DFT results

Calculations on the vacancy–Y complex (Vac_O–Y_Zr) in m-ZrO2 (charge 0, spin 1/2, on the O site with 3 Zr at a mean 2.09 Å, about C1 symmetry, nucleus: O with 3 Zr at 2.05 to 2.20 Å, 3.77 Å from the atom with the most spin) with HSE06 yield a ¹⁷O A-tensor eigenvalue of smallest magnitude of -3.68 MHz, an oxygen-17 hyperfine interaction tensor eigenvalue with the middle absolute value of -4.20 MHz, a ¹⁷O A-tensor eigenvalue of largest magnitude of -8.17 MHz and a core contribution to the ¹⁷O Fermi contact term of 0.58 MHz.